Computed values

[HSE06] Hg2CdSeS2 in I-4m2, no. 119: calculated band gap = 0.64 eV
[r2SCAN+rVV10] Ce2Ni2Zn in Immm, no. 71: calculated band gap = 0.00 eV
[r2SCAN+rVV10] MgBe2Se3 in Cmc21, no. 36: energy of formation = -1.08 eV/atom
[r2SCAN] ZrWN2 in Pnma, no. 62: energy of formation = -1.19 eV/atom
[RPBE] Ta5Mo4Fe in P4/mmm, no. 123, (001)-oriented surface: adsorption energy of H by RPBE = -0.56 eV, adsorption energy of OH by RPBE = -1.277 eV, adsorption energy of H less that of OH by RPBE = 0.72 eV
[r2SCANh] K2NiP2 in Cmcm, no. 63: energy of formation = -0.61 eV/atom
[G₀W₀@r2SCAN (with r2SCAN's spin-orbit coupling added)] chalcopyrite lithium gallium telluride: calculated least direct gap by G0W0 with spin-orbit coupling = 2.74 eV, calculated excess of the least direct gap over the band gap by G0W0 with spin-orbit coupling = 0.04 eV
[r2SCAN+rVV10] MgInGaTe4 in I-4, no. 82: elongation of the equilibrium shape = 1.06, flatness of the equilibrium shape = 1, share of the equilibrium shape on its main form of face = 35 %, mean surface energy of the equilibrium shape = 0.51 J/m², formation energy of a 5 nm particle = -0.457 eV per atom, sphericity of the equilibrium shape = 0.959
[r2SCAN] PdCr2O6 in Pnnm, neutral O vacancy: change of the net moment by a vacancy = 0.00 μB
[HSE06] Na6Zn4O6(O2) in P-1, no. 2: calculated band gap = 3.36 eV
[the study of a defect (r2SCAN+rVV10, against HSE06's band edges, with one trapped carrier's self-interaction removed)] NiAs-type MgTe in P63/mmc, N on Te's site: defect's formation energy in mid-gap, under the growth that favours it = 2.11 eV
[HSE06] Mg2ZnTeS2 in Cmc21, no. 36: energy of formation = -1.20 eV/atom
[HSE06] NaInS2 in R-3m: energy of formation = -1.00 eV/atom
[r2SCAN] Ru7IrO16 in Immm, no. 71: bulk modulus = 265 GPa
[HSE06] BaSrMgWO6 in F-43m: calculated least direct gap = 4.40 eV
[RPBE] ZrFe6Al6 in Immm, no. 71, (010)-oriented surface: adsorption energy of H by RPBE = -0.67 eV